Calculated properties

When the band of the scissor of NH2 bonded to Si (4 modes per cell) at the reacting site after the step N-H* + HfCl4 → N-HfCl3* + HCl on NH2-terminated α-cristobalite SiO2(101) (4.9 NH2/nm²) (simulation cell of 1.6 nm²) is calculated with r2SCAN+rVV10 (remark: not checked against measurements; one of several forms of this termination; the product may have lower forms), the infrared intensity (per cell, field normal to the surface) is 110 km/mol. When the band of the Si-H stretch of SiH bonded to three Si (5 modes per cell) at the reacting site before the step Si-H* + MoO2Cl2 → Si-MoO2Cl* + HCl on Si(110) with 100% of its topmost atoms present as Si–H (one H each) (simulation cell of 1.3 nm²) is calculated with PBEsol (remark: not checked against measurements; rough, from few k-points), the infrared intensity (per cell, summed over both in-plane directions) is 320 km/mol.